First-principles data

At the rev-vdW-DF2 on r2SCAN+rVV10 geometries level, single Mo atom on freestanding pristine monolayer 1H-MoTe₂ (remark: the same calculation in r2SCAN+rVV10 missed its lab check) shows a binding strength at the deepest site, measured from the isolated atom (positive if bound) of 4.56 eV and a transition-state energy relative to the isolated atom, for passage through the sheet of -0.47 eV. At the r2SCAN level, a Ga atom (bonded to 5 O; to 6 O without the defect; 2.30 Å from the defect) at an O vacancy (charge 0; the missing O was bonded to 1 In and 2 Ga; nearest metals Ga at 2.0 Å, In at 2.1 Å, Ga at 2.3 Å, In at 2.4 Å and In at 3.2 Å) in a-In-Ga-O (cation ratio In:Ga = 2:1) (remark: such values missed their lab check; a learned potential made the glass) shows a nuclear quadrupole coupling constant C_Q of ⁷¹Ga of -22.7 MHz and an electric field gradient asymmetry parameter of 0.50. According to B2GP-PLYP-D3(BJ)//ωB97X-D3(BJ), electron-impact dissociative attachment of AlH(OH₂) gas forming Al(OH₂) and H⁻ (remark: not checked against measurements; a structure keeps a stray imaginary mode) has a minimum energy thermochemically required for the reaction at 0 K of 2.50 eV. At the r2SCAN level, the complex formed by B on the C site and a H interstitial in β-carborundum (ground-state structure at each charge state q) (remark: not checked against measurements) shows a lowest eigenvalue of the elastic dipole tensor in charge state +1, with the Fermi level at the VBM (positive for lattice expansion) of 4.2 eV, an intermediate principal value of the elastic dipole tensor (positive = expansive) for charge state +1, Fermi level at the VBM of 8.1 eV and a P_max(q = +1, E_F = E_VBM), largest eigenvalue of the elastic dipole tensor (positive = expansion) of 14.4 eV. At the transition-state theory on r2SCAN+rVV10 level, the reaction HfCpCl3 → C5H4Cl3Hf* + H* (by C-H scission; HfCpCl3 = trichloro(cyclopentadienyl)hafnium) on bare Mo(110) surface (surface cell area 1.12 nm², p = 10 Pa) (remark: this method missed its lab check on sticking probabilities; a lower path may exist; other bonds change too; the adsorbed molecule has a nearly broken bond; with estimated vibrations) shows an E_a(from adsorbed state, 250 °C) in the Arrhenius rate law of 0.44 eV, a log10 of the first-order pre-exponential factor for reaction of the adsorbed species in s⁻¹ at 250 °C of 13.2 and a log10 of the first-order rate constant for reaction of the adsorbed species, in s⁻¹, at 250 °C of 8.9. At the HSE06 on r2SCAN geometries level, a Ga atom (bonded to 5 O; 2.33 Å from the defect) at interstitial H (charge +1; as a hydroxyl; nearest metals Ga at 2.3 Å, Zn at 2.5 Å, In at 2.6 Å, In at 2.9 Å and Ga at 2.9 Å) in amorphous In-Ga-Zn oxide (In:Ga:Zn = 1:3:6) (remark: such values missed their lab check; a learned potential made the glass) shows a nuclear quadrupole coupling constant C_Q of ⁷¹Ga of 15.0 MHz. At the r2SCAN+rVV10 level, a Pca2_1 Hf₀.₅Zr₀.₅O₂ (111) slab in vacuum (5 cation layers) (polar axis: c, ordering: alternate Hf and Zr planes, adsorbates per 45 Å²: 1 OH⁻ on positive face, 1 H⁺ on negative face) (remark: not checked against measurements) shows a cation layer 1–2 spacing (numbering from the +P face) of 2.960 Å, a cation layer 2–3 spacing (numbering from the +P face) of 2.940 Å, a cation layer 3–4 spacing (numbering from the +P face) of 2.949 Å and a cation layer 4–5 spacing (numbering from the +P face) of 2.936 Å. At the PBEsol level, the (111)[11̄0] symmetric tilt grain boundary in MoSi₂ with the C11b structure (remark: not checked against measurements) shows an E_GB of 2.053 J/m^2. At the RPBE//rev-vdW-DF2 level, AlF₂(a) → AlF(a) + F(a) on the Al-terminated (110) face of Al₃Ta shows an E_a from the adsorbed reactant of 0.67 eV. At the r2SCAN+rVV10//rev-vdW-DF2 level, NH3 adsorbed on Si-terminated CoSi2(111) (remark: the same calculation in rev-vdW-DF2 missed its lab check) shows an adsorbate binding energy (negative = attractive) of -1.08 eV. At the r2SCAN+rVV10 level, initially bare AlN(10-10), after adsorbing 1.1 HBr per nm² (0.93 nm² cell) (remark: from a provisional projection) shows a pre-modification mean ICOHP of the back bonds to Al that survive, at surface N that becomes bonded to 1 added H of -6.81 eV and a post-modification mean ICOHP of surviving back bonds to Al at surface N bonded to 1 added H of -5.45 eV. According to RPBE-D3//r2SCAN+rVV10, GeCl₄ adsorbed on Cl-terminated Si(100)-(2×1) with one Cl per dimer atom (undissociated, 0.85 molecules/nm²) (remark: not checked against measurements) has an electronic adsorption energy ΔE_ads, exothermic negative of -0.26 eV. At the r2SCAN+rVV10 with HSE06 band edges level, Cr on the B site in h-boron nitride in P6₃/mmc (remark: less sure for a partly filled d or f shell; the host's gap may be too narrow; this method missed its lab check) shows a (1+/0) defect level above the top of the valence band of 2.21 eV, a (1+/0) defect level below the bottom of the conduction band of 3.30 eV, a (0/1-) defect level above the top of the valence band of 4.41 eV and a (0/1-) defect level below the bottom of the conduction band of 1.11 eV. According to optB88-vdW//rev-vdW-DF2, CpH adsorbed on Al-terminated γ-TiAl(110) (remark: the same calculation in rev-vdW-DF2 missed its lab check on binding energies) has a harmonic Gibbs free energy of adsorption at 10 Pa and 200 °C of 0.58 eV, a harmonic Gibbs free energy of adsorption at 10 Pa and 300 °C of 0.83 eV and a harmonic Gibbs free energy of adsorption at 10 Pa and 400 °C of 1.08 eV. At the HSE06 on r2SCAN+rVV10 geometries level, an oxygen vacancy located in the (100) 180° domain wall of tetragonal BaTiO₃ (under SrTiO₃ epitaxial constraint on a and b, charge state +2, defect at (0.5, 0.5, 0) in paraelectric-cell coordinates, wall area per defect 65 Å², wall advancing as a flat plane) (remark: not checked against measurements; the defect partly reverses its neighbours; uncorrected for its images' field, which can attract the wall; may not be converged with the cell's length) shows an activation energy for the domain wall to step through the defect (easier direction) of 0.214 eV, an energy barrier for the DW to step through the point defect, hard direction of motion of 0.214 eV, a maximum cumulative energy rise as the domain wall passes the defect, easier direction of 0.448 eV and a ΔE_barrier for the DW to pass the defect, overall, harder direction of 0.449 eV. According to HSE06, a Si atom (bonded to 4 O at 1.60 to 1.63 Å; 5.6 Å into the amorphous SiO2 from the interface) in a stack of N-incorporated SiO₂ on 4H-SiC(112̄0) (remark: one small model of the interface) has a net charge on Si from ground-state IAO population analysis of 1.83 e. At the scalar-relativistic LDA level, a two-atom system of uncharged Si and S in free space (lowest electronic state found, head-on collision, vs. center-of-mass energy) (remark: not checked against measurements) shows a distance of closest approach at 1 eV of 1.441 Å, a distance of closest approach at 3 eV of 1.404 Å, a distance of closest approach at 10 eV of 1.307 Å, a distance of closest approach at 30 eV of 1.142 Å, a distance of closest approach at 100 eV of 0.869 Å and a distance of closest approach at 300 eV of 0.622 Å. At the r2SCAN level, an In atom (bonded to 6 O; 3.76 Å from the defect) at an O vacancy (charge 0; the missing O was bonded to 1 In, 2 Ga and 1 Zn; nearest metals Ga at 1.6 Å, In at 1.7 Å, Ga at 2.5 Å, Zn at 2.6 Å and In at 3.8 Å) in amorphous InGaZnO_x (In/Ga/Zn molar ratio 1/2/1) (remark: such values missed their lab check, which had only other elements; a learned potential made the glass) shows a quadrupole coupling constant C_Q of ¹¹⁵In of -394 MHz and an electric field gradient asymmetry parameter of 0.56. According to r2SCAN, a regular Si-Si bond near the interface of Si4O5N2 on Si(001) (0.1 Å into the amorphous Si4O5N2 from interface 2, total charge +1, reaction: Si-H-Si → Si-Si + H on a nearby anion) (remark: one path at one site in one model; an end point may not be fully relaxed; more than one step, with one saddle converged; the products have a lower arrangement; not checked against measurements) has an energy of the transition state relative to the final state of 0.88 eV. According to ωB97M-V//PBE0-D3(BJ), gaseous Ge(dmamp)2 (dmamp: 1-dimethylamino-2-methyl-2-propoxo) has a ground-state spin multiplicity, M = 2S + 1 of 1. At the HSE06 + transition-state theory with a kT/h prefactor level, a regular O atom near the interface of amorphous Al2O3 on β-Ga2O3(-201) (5.4 Å into the amorphous Al2O3 from interface 2, total charge +1, reaction: O-H → H on another O, sought towards the channel's middle) (remark: one path at one site in one model; the reactants have a lower arrangement; not checked against measurements) shows a log10 k_f (k_f in s⁻¹, ZPE-corrected) at 125 °C of 7.5 and a log10 k_f (k_f in s⁻¹, ZPE-corrected) at 400 °C of 9.9. At the RPBE-D3//r2SCAN+rVV10 level, SiH3(NiPr2) adsorbed on β-Si3N4(0001) with 6.0 F and 6.0 NH per nm² (coverage 0.67 per nm², intact) (remark: not checked against measurements) shows an electronic adsorption energy ΔE_ads, exothermic negative of -0.53 eV. According to r2SCAN-D4//PBE0-D3(BJ), the gas-phase reaction Zr(NMe2)3(OMe) → Zr(NMe2)2(OMe) + NMe2 (remark: not checked against measurements) has a BDE at 298 K of 337.7 kJ mol⁻¹. At the r2SCAN level, a random fcc Ag0.75Mg0.25 alloy shows an average net atomic charge of Mg from Bader analysis of 1.52 e and an average net atomic charge of Ag from Bader analysis of -0.51 e.